Calculated properties

An O atom (neighbours Zn at 1.89 Å (which has 4 O), In at 2.14 Å (6 O), Zn at 2.20 Å (5 O), In at 2.21 Å (6 O)) in InGaZnO₄ in the amorphous phase (defect-free, melt-quenched sample 3) was studied in r2SCAN meta-GGA (remark: not checked against measurements; a learned potential made the glass), where its O 1s XPS binding energy shift (initial-state approximation) referenced to the mean of all O sites in the defect-free film equals -0.51 eV.